| Crystal | Symmetry | Method | Result |
|---|---|---|---|
| Ag₃Au₇Al₂ | P-1, #2 | DFT (r2SCAN) | resistivity times mean free path along worst axis 17.1 ×10⁻¹⁶ Ω m² |
| Zr₃NbRh₂ | P4/mmm, #123 | DFT (r2SCAN) | resistivity times mean free path along worst axis 28.3 ×10⁻¹⁶ Ω m² |
| LaOs₂Al₂B | P4/mmm, #123 | DFT (r2SCAN) | resistivity times mean free path along worst axis 27.2 ×10⁻¹⁶ Ω m² |
| HfRu₃Al₂ | P4/mmm, #123 | DFT (r2SCAN) | resistivity times mean free path along worst axis 10.1 ×10⁻¹⁶ Ω m² |
| TaRuSi | Ima2, #46 | DFT (r2SCAN) | resistivity times mean free path along worst axis 61.2 ×10⁻¹⁶ Ω m² |
| YMg3Zn8 | P3m1 | DFT (r2SCAN) | resistivity times mean free path along worst axis 21.0 ×10⁻¹⁶ Ω m² |
| Ca₃LaPt₈ | R3m, #160 | DFT (r2SCAN) | resistivity times mean free path along worst axis 12.3 ×10⁻¹⁶ Ω m² |
| ZrTi5 | P-62m | DFT (r2SCAN) | resistivity times mean free path along worst axis 14.7 ×10⁻¹⁶ Ω m² |
| Nb₂Pt₉Al | P4/mmm, #123 | DFT (r2SCAN) | resistivity times mean free path along worst axis 47.7 ×10⁻¹⁶ Ω m² |
| Ti5Al | Cmmm | DFT (r2SCAN) | resistivity times mean free path along worst axis 32.6 ×10⁻¹⁶ Ω m² |
| Y₄ZrAl₅ | P4/mmm, #123 | DFT (r2SCAN) | resistivity times mean free path along worst axis 45.3 ×10⁻¹⁶ Ω m²; spin polarisation of current -4 % |
| La2Mg | I4/mmm | DFT (r2SCAN) | resistivity times mean free path along worst axis 21.9 ×10⁻¹⁶ Ω m²; spin polarisation of current 22 % |
| IrPdSn₂ | Pmc2₁, #26 | DFT (r2SCAN) | resistivity times mean free path along worst axis 33.2 ×10⁻¹⁶ Ω m² |
| La₂Ga₆Sn | P-3m1, #164 | DFT (r2SCAN) | resistivity times mean free path along worst axis 19.7 ×10⁻¹⁶ Ω m² |
| Cr2TiSe4 | C2/m | DFT (r2SCAN) | resistivity times mean free path along worst axis 350 ×10⁻¹⁶ Ω m²; spin polarisation of current 100 % |
| CaCuZn₆ | P4/mmm, #123 | DFT (r2SCAN) | resistivity times mean free path along worst axis 13.4 ×10⁻¹⁶ Ω m² |
| Ag₃Zn₃Ga₂ | C2/m, #12 | DFT (r2SCAN) | resistivity times mean free path along worst axis 11.2 ×10⁻¹⁶ Ω m² |
| Nb2Cr3Ir | P63/mmc | DFT (r2SCAN) | resistivity times mean free path along worst axis 33.3 ×10⁻¹⁶ Ω m² |
| Ba₂RhCu | Amm2, #38 | DFT (r2SCAN) | resistivity times mean free path along worst axis 111 ×10⁻¹⁶ Ω m² |
| NiIrPt₂ | Cmmm, #65 | DFT (r2SCAN) | resistivity times mean free path along worst axis 7.39 ×10⁻¹⁶ Ω m²; spin polarisation of current 7 % |
| Ca2Rh12Si7 | P-6 | DFT (r2SCAN) | resistivity times mean free path along worst axis 42.6 ×10⁻¹⁶ Ω m² |
| VW2Si6 | C222 | DFT (r2SCAN) | resistivity times mean free path along worst axis 55.0 ×10⁻¹⁶ Ω m² |
| Co₂Ni₈Ge | C2/m, #12 | DFT (r2SCAN) | resistivity times mean free path along worst axis 10.6 ×10⁻¹⁶ Ω m²; spin polarisation of current 73 % |
| SrLa₂As₃ | P-3m1, #164 | r2SCAN+rVV10 | resistivity times mean free path along worst axis 30.2 ×10⁻¹⁶ Ω m² |
| NiPd₃Cu₄ | P4/mmm, #123 | DFT (r2SCAN) | resistivity times mean free path along worst axis 13.3 ×10⁻¹⁶ Ω m²; spin polarisation of current 33 % |
| YPt₃Si₂ | C2/m, #12 | DFT (r2SCAN) | resistivity times mean free path along worst axis 37.4 ×10⁻¹⁶ Ω m² |
| Li₂Ce₂Ge₃ | Cmcm, #63 | DFT (r2SCAN) | resistivity times mean free path along worst axis 146 ×10⁻¹⁶ Ω m² |
| Pt₂Cu₂Au | Cmmm, #65 | DFT (r2SCAN) | resistivity times mean free path along worst axis 12.4 ×10⁻¹⁶ Ω m² |
| PdPt8Cu2 | C2/m | DFT (r2SCAN) | resistivity times mean free path along worst axis 13.2 ×10⁻¹⁶ Ω m² |
| Fe2Zn3 | I4/mmm | DFT (r2SCAN) | resistivity times mean free path along worst axis 12.4 ×10⁻¹⁶ Ω m²; spin polarisation of current 60 % |
| Sc₄Nb₂Ga₃N₃ | C2/c, #15 | DFT (r2SCAN) | resistivity times mean free path along worst axis 158 ×10⁻¹⁶ Ω m² |
| Ca₂AuZnN | P2₁/m, #11 | DFT (r2SCAN) | resistivity times mean free path along worst axis 69.6 ×10⁻¹⁶ Ω m² |